Computed values

When an extra Cu atom in amorphous InGaZnO4 (charge +1, mean over cells' lowest sites) is calculated with r2SCAN meta-GGA (remark: a learned potential made the glass), the QTAIM charge of Cu is 0.76 e and the total magnetic moment is 0 μ_B.

We ran HSE06 hybrid DFT on Pt on Ge's site in zinc-blende GeSi in F-43m and found that its most positive stable charge state is 1 e.